Calculated properties

## Si1 Sn1 [Pmma, #51], ε_biax = -2.4% in the (001) plane
GGA-PBEsol results
volume: 26 Å³/atom

## Hf1 Se6 Zr2 [P3̄m1, #164]
DFT-LDA results
volume: 22 Å³/atom

## Mn1 Ni2 Tl1 [Fm3̄m, #225]
GGA-PBE results
volume: 14 Å³/atom

## S3 Se1 Ti2 [P3m1, #156]
PBE+D3(BJ) results
volume: 19 Å³/atom

## CuAu-type InGaP₂
GGA-PBEsol results
volume: 23 Å³/atom

## Ba2 Si5 Sn3 Sr2 [Cm, #8], ε_biax = -2% in the (001) plane
r²SCAN results
volume: 28 Å³/atom

## ScSbO3 [R-3]
GGA-PBEsol results
volume: 13 Å³/atom

## K1 La1 O6 Sn2 [P4/mmm, #123], starting from the monoclinic Cm structure
r²SCAN results
volume: 13 Å³/atom